DFT results

Formula  Space group  Case  Theory  Remark  Result
hexagonal lanthanum oxide  P$\bar{3}$m1, no. 164  Hf–Y defect pair (HfLa–YLa), net charge +1, at the O lattice position having 4 La atoms 2.37 to 2.45 Å away  r2SCAN  -  Bader charge of O (one atom 1.3 Å from the defect's centre) -1.37 e; Bader charge of O (mean over 2 atoms 2.2 Å from the defect's centre) -1.38 e; Bader charge of O (mean over 2 atoms 2.6 Å from the defect's centre) -1.42 e; Bader charge of O (one atom 2.9 Å from the defect's centre) -1.35 e; Bader charge of La (one atom 3.1 Å from the defect's centre) 2.09 e; Bader charge of O (one atom 3.1 Å from the defect's centre) -1.41 e
bixbyite indium oxide  -  C–Ga defect pair (CO–GaIn), lowest-energy configuration for each charge state  HSE06  not checked against measurements  slope of the formation energy with tensile biaxial strain in the (001) plane (charge +4, Fermi level at the valence band top, minimum over orientations) -258 meV/%; slope of the formation energy with tensile biaxial strain in the (001) plane (charge +4, Fermi level at the valence band top, maximum over orientations) -70 meV/%; slope of the formation energy with tensile strain under uniaxial stress along [110] (charge +4, Fermi level at the valence band top, minimum over orientations) -121 meV/%; slope of the formation energy with tensile strain under uniaxial stress along [110] (charge +4, Fermi level at the valence band top, maximum over orientations) 12 meV/%
monoclinic hafnium oxide  -  F–Sc defect pair (FO–ScHf), charge 0, on the O site with 3 Hf at 2.04 to 2.14 Å, atom: Hf with 6 O at 2.03 to 2.22 Å and 1 F at 2.13 Å, 2.1 Å from the defect  r2SCAN  -  Bader charge of Hf (ground state) 2.65 e; change in the Bader charge of Hf (from the perfect crystal) 0.00 e
Al-terminated Ni$_{2}$Al$_{3}$(10$\bar{1}$1) with an adlayer of NH$_{2}$  -  cell cross-section 1.21 nm^2  rev-vdW-DF2  the surface itself rearranges; at best metastable in rev-vdW-DF2; may be far too high, as forms that rebuild the surface were set aside  work function (14.1 per nm²) 2.70 eV; mean Bader charge per adsorbate (14.1 per nm²) -0.87 e
cubic tungsten  Im$\bar{3}$m, no. 229  random substitution of tungsten by sulfur, N$_{defects}$/N$_{sites}$ = 3.0/100  PBEsol  -  typical distance from S to the nearest S 5.24 Å; typical distance from S to the nearest W 2.49 Å; typical distance from W to the nearest W 2.70 Å
trigonal Al$_{3}$Pt$_{2}$  P$\bar{3}$m1, no. 164  free-standing [2$\bar{1}$$\bar{1}$0] NW (diameter 0.98 nm), 20-atom Al$_{12}$Pt$_{8}$ repeat unit, axial transport at 300 K  PBEsol + non-self-consistent spin-orbit coupling on rescaled r²SCAN geometries  not checked against measurements; partly reconstructed from the ideal cut  ballistic conductance (Fermi level shifted by -0.2 eV) 5.36 G₀; ballistic conductance (Fermi level shifted by -0.1 eV) 6.31 G₀; ballistic conductance (Fermi level shifted by +0.1 eV) 5.21 G₀; ballistic conductance (Fermi level shifted by +0.2 eV) 5.50 G₀
beta-gallium oxide  C2/m, no. 12  Au-for-Ga substitution (AuGa), Ga site with 6 O ligands, mean bond length 2.00 Å, net spin moment 1 μB when the charge is +1 and 0 μB when it is 0  r²SCAN + one-dimensional multiphonon theory with HSE06 coupling  other routes probably dominate; depends on where the coupling is taken; such values missed their lab check badly, and real capture can be far faster  direct multiphonon capture cross-section at 300 K (electron capture at charge +1) 1.7e-15 cm²
PH3 adsorbed on hydroxylated monoclinic ZrO2(001), with 7.5 bridging OH per nm²  -  coverage 0.93 per nm², intact  r²SCAN+rVV10  -  net Bader charge on the adsorbate 0.07 e; vacuum level shift on adsorption -0.48 eV
hydrogen-terminated silicon (110) with one Si-H bond per top-layer atom  -  etch step (*Si)Si(OH)3 + H2O(g) → *SiH + Si(OH)4(g) (H2O breaking the last Si-Si back bond; once the site has reacted with 2 H2O), supercell cross-section 1.25 nm²  r²SCAN+rVV10  this method missed its lab check on barriers  activation barrier (from the adsorbed state) 1.14 eV; transition-state energy (relative to the separated reactants) 0.63 eV
the gas-phase abstraction MoH2(EtCp)2 + O → MoH(EtCp)2 + OH  -  -  r²SCAN-D4//ωB97X-D3(BJ)  the same calculation in ωB97M-V missed its lab check on transition metals' reaction enthalpies  reaction enthalpy at 298 K -155.4 kJ/mol
hydroxylated α-Al$_{2}$O$_{3}$(0001) with 15.3 bridging OH/nm²  -  reaction O-H* + Cu(dmap)2 → O-Cu(dmap)* + Hdmap (first ligand exchange; dmap = 1-dimethylamino-2-propoxo), periodic surface cell, 1.37 nm²  HSE06-D3(BJ)//r²SCAN+rVV10  not checked against measurements  adsorption energy before reaction (negative if bound) -1.87 eV; reaction energy (from the separated reactants to the separated products) -0.10 eV; reaction energy (from the separated reactants to the separated products, at the best site found) -0.50 eV; reaction energy (from the separated reactants to the adsorbed products, before desorption) -0.90 eV; desorption energy of the gaseous product 0.80 eV
amorphous ternary oxide containing indium and zinc in a mole ratio of 2 to 1  -  In atom (with a share of the trapped electrons; neighbours O at 2.11, 2.17 and 2.18 Å; nearest metal In at 2.99 Å; 1.66 Å from the defect) at an O vacancy (charge 0; the missing O was bonded to 4 In; nearest metals In at 1.7 Å, In at 2.4 Å, In at 2.5 Å, In at 2.8 Å and Zn at 3.7 Å)  HSE06 on r²SCAN geometries  such values missed their lab check, which had only other elements; a learned potential made the glass; includes a lasting rearrangement of the glass; the sign means little, as η is near 1  quadrupole coupling C_Q of ¹¹⁵In -319 MHz; field-gradient asymmetry η 0.89
B1 magnesium oxide  -  F–Sc defect pair (FO–ScMg), charge 0, spin 1, about Cs symmetry, nucleus: Sc with 5 O at 2.19 to 2.26 Å and 1 F at 2.34 Å, part of the defect and with the most spin  HSE06  transition-metal guests' couplings missed their lab check; the ground state is unsure; the orbital term is left out, and may be large  isotropic ⁴⁵Sc hyperfine coupling a 75.7 MHz; axial ⁴⁵Sc hyperfine coupling b (A∥ = a + 2b) -19.1 MHz
amorphous In-Ga oxide (In:Ga = 2:1)  -  O atom (bonded to 3 In and 1 Ga; 3.11 Å from the defect) at an O vacancy (charge +2; the missing O was bonded to 2 In and 1 Ga; nearest metals Ga at 2.0 Å, In at 2.3 Å, In at 2.5 Å, Ga at 2.7 Å and In at 3.0 Å)  r2SCAN  such values missed their lab check; a learned potential made the glass  quadrupole coupling C_Q of ¹⁷O 2.47 MHz; field-gradient asymmetry η 0.85
polar orthorhombic (Pca21) HfO2 with Sc on 6.25% of the cation sites and Mo on 3.12% of the cation sites  -  stress-free, one quasi-random Hf29Sc2MoO64 cell, single domain, axis 1 the long one and 3 along the polarization as counted from fluorite  r2SCAN  not checked against measurements  elastic constant C11 348 GPa; elastic constant C22 399 GPa; elastic constant C33 396 GPa; elastic constant C23 126 GPa; elastic constant C13 96 GPa; elastic constant C12 128 GPa
OH-terminated amorphous InGaZnO$_{4}$ (6.9 OH/nm²)  -  reaction O-H* + O-GaEt2* → (O)2GaEt* + C2H6 (later ligand exchange; following O-H* + GaEt3 → O-GaEt2* + C2H6; the grafted Ga is bonded to two O of the surface), periodic surface cell, 1.16 nm²  HSE06-D3(BJ)//r²SCAN+rVV10  not checked against measurements; includes a rearrangement after desorption; one patch of a glass that a learned potential made  desorption energy of the gaseous product -0.89 eV
Mg impurity in a Σ5(001) twist boundary of FCC Ir  -  Ir-site substitution, solute areal density 2.71 nm⁻²  PBEsol + SOC + Landauer transport  the same calculation in r2SCAN missed its lab check on pure metals' clean boundaries; may not be converged  specific resistance added to the clean boundary's 0.2 fΩ m²; specific resistance 0.811 fΩ m²; mean electron reflection probability 60.9 %; Landauer conductance per area 0.7511 ×10¹⁵ S/m²
AlN in the wurtzite structure with 25% Mg and 25% Hf cation substitution in the form of all-dopant cation columns along the c direction  -  Al$_{24}$Mg$_{12}$Hf$_{12}$N$_{48}$ periodic cell, no epitaxial constraint, relaxed lattice, free of domain walls  r²SCAN+rVV10  this method missed its lab check  piezoelectric constant d33 26.2 pm/V; piezoelectric constant d31 -9.2 pm/V; piezoelectric constant d15 -1.9 pm/V; piezoelectric constant d33,f of a clamped film (along c) 15.03 pm/V
hexagonal aluminum nitride  P6$_{3}$mc, no. 186  cleavage along the (01$\bar{1}$2) plane, wurtzite phase, corrugated cleavage surface, interlock depth 0.61 Å, N termination on both sides  r2SCAN  this cut was chosen for its relaxed work, and a flat one may break fewer bonds; on a k-mesh that may miss the band edges  computed band gap (at a rigid opening of 1.05 Å) 1.42 eV; computed band gap (at a rigid opening of 1.4 Å) 0.36 eV; computed band gap (at a rigid opening of 1.9 Å) 0.38 eV; computed band gap (at a rigid opening of 2.6 Å) 0.23 eV; computed band gap (at a rigid opening of 3.6 Å) 0.00 eV
the reaction SiH2I2* → SiHI2* + H* on Co/Si-terminated CoSi(100) precovered with 20.5 Co per nm²  -  1.17 nm² cell  harmonic transition-state theory on RPBE//rev-vdW-DF2  an adsorbed state may be short-lived; the saddle is mainly another motion than the bond's breaking; further bonds break past the saddle  log10 of the backward rate constant in s⁻¹ (300 °C, per site at unit coverages) -3.5
Si4O5N2 on Si(001)  -  Si dangling bond (backed by three Si, a model of the Pb1 centre) with added Br near the interface, 1.1 Å into the Si from interface 2  HISS  one site in one model; the site was built around H, so may be tight; a lower structure may be missing; not checked against measurements  passivation reaction energy (negative if exothermic) exchanging atoms with Br2 molecules (Fermi level at mid-gap of Si) -0.43 eV; passivation reaction energy (negative if exothermic) from HBr, releasing 1/2 H2 (Fermi level at mid-gap of Si) 0.13 eV
gaseous BH(iPr)2  -  name: diisopropylborane  ωB97M-V without VV10//ωB97X-D3(BJ)  -  dipole moment 0.62 D
α-quartz SiO2  P3221  S on O's site next to a vacancy of Si, charge 0, C1 symmetry  PBEsol at r²SCAN's lattice  the defect's name may not fit its relaxed structure  mean distance from S to 2 O neighbours (for the defect's S) 1.615 Å
diamond-cubic germanium  -  Fe on a lattice site (FeGe), at the measured lattice, charge -2, spin 2, about D2d symmetry, nucleus: Ge with 4 Ge at 2.43 to 2.46 Å, 4.01 Å from the atom with the most spin, mean of 4 alike  HSE06  the isotropic part lacks core polarization  isotropic ⁷³Ge hyperfine coupling a -1.71 MHz; axial ⁷³Ge hyperfine coupling b (A∥ = a + 2b) -0.07 MHz